Calculated properties

Compound & Space group & System & Theory & Remark & Result \\
\hline
S in place of one Si atom in the top plane of the Co/Si-terminated CoSi2(110) surface & - & - & r²SCAN+rVV10 on rescaled rev-vdW-DF2 geometries & the same calculation in rev-vdW-DF2 missed its lab check on pure metals & energy to replace one silicon atom with sulfur, using gaseous H$_{2}$S minus H$_{2}$ as the source and solid silicon as the sink -0.60 eV; segregation energy relative to the equivalent site 3.8 Å below the surface (negative if this site is favored) -1.52 eV \\
orthorhombic RhSi & Pnma & vacancy-assisted Ru migration, substitutional on the Rh site, paired with a Rh vacancy, b < a < c setting & optB86b-vdW on r²SCAN geometries & not checked against measurements & binding energy of the solute–vacancy pair (positive values mean binding) 0.08 eV \\
the gas-phase protolysis MoH2(EtCp)2 + N2H4 → MoH(NH2NH)(EtCp)2 + H2 & - & - & r²SCAN-D4//ωB97X-D3(BJ) & the same calculation in ωB97M-V missed its lab check on transition metals' reaction enthalpies & enthalpy of reaction at 298 K 27.8 kJ/mol \\
R3c-LiNbO$_{3}$, 180° wall on (11$\bar{2}$0) & - & Y domain wall, ε$_{xx}$ = ε$_{yy}$ = -3% with z along the polar axis & GGA-PBEsol & - & domain wall width (2ξ, tanh profile) 2.5 angstrom \\
hydroxylated bixbyite In2O3(111), with 3.4 bridging OH per nm² & - & surface In atom (bonded to 5 O, and to Cl of the adsorbate; 1.7 Å below the adsorbate-free surface's top heavy atom; one of 2 alike) beside reacted SiMe3Cl (split into C3H9Si (on O) and Cl (on In)), coverage 0.56 per nm² & PBEsol ΔSCF on r²SCAN+rVV10 geometries & its lab check passed, but had no case like this; other products may be lower & ΔBE(In 3d5/2) vs. the substrate peak 0.39 eV \\
bare (100) face of diamond, reconstructed 2×1 with symmetric dimers & - & Si atom (in SiH3; bonded to 3 H, and to C of the surface) of reacted SiH4 (split into SiH3 (on C) and H (on C)), 0.99 nm⁻² coverage & PBEsol ΔSCF on r²SCAN+rVV10 geometries & its lab check passed, but had no case like this; other products may be lower & binding energy E$_{b}$ of the silicon 2p3/2 level with respect to the vacuum level of the surface without adsorbates (calibrated to one measured line) 105.90 eV \\
solid C12H36AsClN2Si4 (SMILES C[Si](C)(C)N([As](Cl)N([Si](C)(C)C)[Si](C)(C)C)[Si](C)(C)C) & - & Pbca molecular crystal, 8 f.u. per primitive cell & r²SCAN-D4//rev-vdW-DF2 & the same calculation in rev-vdW-DF2 missed its lab check on differences between like compounds & static-lattice sublimation energy 106.2 kJ/mol; latent heat of sublimation at 298 K, estimated by subtracting 2RT from the static energy 101.3 kJ/mol; van der Waals (D4) contribution to the static-lattice sublimation energy 80.3 kJ/mol \\
Pca2₁ ZrO$_{2}$ with 6.25% La on cation sites, compensated by vacancies on 1.56% of O sites & - & +2% biaxial strain relative to the polar phase's (111) plane, lowest-energy orientation for this phase, one Zr$_{30}$La$_{2}$O$_{63}$ SQS cell & GGA-PBEsol & not checked against measurements & theoretical electronic band gap (counting any defect levels) 3.43 eV \\
cubic NiSi$_{2}$ & Fm$\bar{3}$m & Ca in solid solution, chemical-potential range limited by precipitation of the pure elements or by vacancies forming spontaneously, without other compounds as competing phases & RPBE on r²SCAN geometries & the same calculation in r2SCAN missed its lab check & equilibrium activation energy for diffusion by the Si vacancy mechanism, relative to its most stable site (Ni-rich limit) 0.77 eV; equilibrium activation energy for diffusion by the Si vacancy mechanism, relative to its most stable site (Si-rich limit) 1.24 eV \\
anatase (TiO$_{2}$) & - & N dopant on an O site, total magnetic moment 1 μB for q = +2 and 0 μB for q = +1, metastable configuration at q = +2 & r²SCAN & one charge is never the lowest (negative U); such energies were too low in their lab check & vertical electron photoionization energy of the defect in charge state +1 2.06 eV \\
Ga$_{2}$O$_{3}$ in the amorphous state & - & reaction Ga-O + HCl → Ga-Cl + H-O of one molecule with one Ga-O bond, for one 1.84 Å Ga–O bond chosen for its low-energy transition state, attacked Ga coordinated by 4 O, leaving O by 3 Ga, Ga–O–Ga angles 94° and 118° to that bond & r²SCAN+rVV10 & a learned potential made the glass; other bonds change too; the molecule splits at another bond first; the attacked bond doesn't fully break & ΔE$_{ZPE}$ for the reaction (starting from the free gas and the empty glass) 0.15 eV \\
the aqueous oxidation of the Si-Sn bond of SiH3-SnH3 (a cluster model of SiGeSn) by peracetic acid & - & 3 further explicit waters, etchant at 1 mol/L, multistep oxidation & LC-ωPBE-D3(BJ)/SMD//B3LYP-D4 & this method missed its lab check & Gibbs free energy barrier at 25 °C (largest rise from the reactants or any preceding minimum) 115.2 kJ/mol; log10 k (Eyring, per bond, k in s⁻¹, 25 °C, 1 M etchant) -7.4 \\
lone Fe adatom at a step of Ir(100) whose edge runs along a close-packed row & - & - & RPBE & the same calculation in r2SCAN+rVV10 missed its lab check on metal adatoms & adsorption energy at the step foot, relative to the free atom (negative = bound) -4.862 eV \\
the reaction cyclo[CH(SiCl)CHCHCHCH]* → (Cp)* + SiCl* on Si-terminated HfSi(210) (axes b < c < a) & - & - & rev-vdW-DF2 & the saddle has no imaginary mode on a rigid slab & d$_{TS}$(Si-C), breaking bond 2.08 angstrom; q$_{ads}$(TS), net Bader charge -0.81 e; zero-point energy correction to the forward activation energy -0.03 eV \\
bare GaAs (110) substrate & - & surface As atom (bonded to 3 Ga, and to Ta of the adsorbate; 0.2 Å below the adsorbate-free surface's top heavy atom) beside intact adsorbed TaCl5, 0.74 nm⁻² coverage & r²SCAN ΔSCF on r²SCAN+rVV10 geometries & its lab check passed, but had no case like this & ΔBE(As 3d5/2) vs. the substrate peak 0.17 eV; initial-state term of ΔE$_{B}$(As 3d5/2) relative to the substrate line 0.08 eV; final-state (screening) contribution to the As 3d5/2 binding energy shift from the substrate line 0.09 eV \\
the aqueous cleavage of the Si-O bond of Si(OH)3-OH by F⁻ & - & no further explicit waters, etchant at 1 mol/L, associative path & ωB97M-V/SMD//B3LYP-D4 & this method missed its lab check; with so few waters the separated reactants lie too high, so the etchant seems too reactive & Gibbs free energy of the reactant complex relative to the separated reactants at 25 °C -38.2 kJ/mol; Gibbs free energy change at 25 °C from the separated reactants to transition state 1 (Si-F bond-forming step) -24.3 kJ/mol; ΔG(INT) vs. separated reactants (adduct, 25 °C) -47.6 kJ/mol; free energy of the second transition state (Si–O bond breaking and hydrogen transfer) with respect to the isolated reactants at 25 °C 14.5 kJ/mol; Gibbs free energy change from the separated reactants to the product complex at 25 °C -40.3 kJ/mol \\